Calculated properties

[rev-vdW-DF2//r²SCAN+rVV10] HF adsorbed on fluorinated rutile SnO2(110), with 4.7 terminal F and 4.7 bridging F per nm², coverage 0.78 per nm², intact (remark: not checked against measurements; depends on the slab's thickness): binding energy to the surface (negative if bound) = -0.34 eV
[optB88-vdW//rev-vdW-DF2] CH2N on the γ-TiAl(110) surface terminated by Al (remark: the same calculation in rev-vdW-DF2 missed its lab check): ΔE_form with CH4, NH3 and H2 gases as the energy reference = 0.18 eV
[rev-vdW-DF2//r²SCAN+rVV10] H-covered Si(001)-2×1 with unrebonded SB steps, reaction Cl(g) + H* → HCl(g) (abstraction by a radical) at a surface Si atom at a step's edge, 4.73 nm² cell (remark: r2SCAN+rVV10 missed its lab check on barriers; a barrierless path may exist; an electron probably moves on adsorption; other bonds change too; the surface has already gained unpaired spins): E_a from the adsorbed state = 0.88 eV
[r²SCAN+rVV10] hydroxylated monoclinic HfO2 (-111) facet with 2.3 terminal OH and 2.3 μ-OH groups per nm², F atom (bonded to C, and to Hf of the surface) of intact adsorbed hexafluoroacetylacetone (enol), coverage 0.76 per nm² (remark: at best metastable, as a reacted form is lower; a bond of the surface opens): bond length d(F-C) = 1.40 Å, adsorbate–surface F–Hf bond length = 2.49 Å, height above the topmost non-hydrogen atom of the adsorbate-free surface = 0.6 Å
[r²SCAN+rVV10] MgO(100)-supported Al_4 cluster (bare support), unreacted with the surface (remark: this method missed its lab check): energy of the heaped or upright form less the flat-lying form = 0.75 eV
[ωB97M-V//ωB97X-D3(BJ)] gas-phase dissociation Ir(allyl)(CO)⁻ → Ir(allyl)⁻ + CO (remark: not checked against measurements): dissociation energy D_0 = 2.95 eV
[r²SCAN+rVV10//rev-vdW-DF2] NH2NH adsorbed on Mo(110) precovered with 1.7 (Cp) per nm², 1.75 nm² cell (remark: the same calculation in rev-vdW-DF2 missed its lab check on clean surfaces): reaction energy of formation from gaseous NH3 and gaseous H2 = -0.11 eV
[rev-vdW-DF2] adsorbed H2 on Al-terminated Al3Ti(110) (remark: this method missed its lab check): ΔE_ads (negative for stable adsorption) = -0.05 eV
[harmonic transition-state theory on optB88-vdW//rev-vdW-DF2] the reaction Zr(N(CH3)2)* → Zr* + N(CH3)2* on Si-terminated ZrSi2(021) (axes c < a < b) (remark: the same calculation in rev-vdW-DF2 missed its lab check on barriers; the barrier may be too low, as DFT didn't follow the whole path): log10(k_f/s⁻¹) at 200 °C = -3.6, log10(k_f/s⁻¹) at 300 °C = -1.0, log10(k_f/s⁻¹) at 400 °C = 0.9, log10 of the reverse reaction rate per site in s⁻¹ at unit coverages and 300 °C = 2.4
[rev-vdW-DF2] IrF6 on NH-precovered Ir(111) (5.8 NH/nm²), 1.03 nm² cell (remark: the layer rearranges into a higher form than its reference, and a lower one may exist): Bader charge on the adsorbate (net) = -1.46 e, adsorbate-induced work function change = 2.66 eV, highest harmonic wavenumber of the adsorbate = 599 cm^-1
[PBE0-D3(BJ)] gaseous BiMe2(NHMe): shortest Bi-C bond in the coordination sphere of the central atom = 2.243 Å, longest Bi–C coordination distance at the Bi center = 2.257 Å, central-atom-to-ligand Bi-N distance = 2.146 Å, intrinsic atomic orbital (IAO) charge of the central Bi atom = 0.86 e, Bader partial charge on the Bi centre = 1.12 e
[LDA on r²SCAN+rVV10 geometries] (0001)-oriented wurtzite ZnO between short-circuited silicon-terminated NiSi2(111) electrodes, 8 cation planes thick, fluorite-type NiSi2 strained to fit the film, abrupt single-domain model (remark: the same calculation in r2SCAN+rVV10 missed its lab check; carriers spilled into the film in r2SCAN+rVV10, so barriers and fields reflect a pinned band edge, not the interface; includes any change in the interface's bonding): change in electron barrier height on polarisation reversal (pointing away from the electrode minus towards it) = -0.49 eV